| formula | space group | theory | result |
|---|---|---|---|
| Mg3Sc6Hf2Te16 | R3m | r2SCAN+rVV10 | density 5.33 g/cm³; cohesive energy 4.33 eV/atom |
| Sr₁₆Ca₇AlTaW₇O₄₈ | P1 | r2SCANh | density 6.05 g/cm³; energy above competing phases 23 meV/atom |
| Ca₂Mg₂SeS₃ | P2/c | hybrid DFT (HSE06) | computed band gap 3.55 eV |
| KCaBiF₆ | Cmcm | a fit to the RPA's screening (on r2SCAN's bands) | inverse range of the screening 1.38 Å⁻¹ |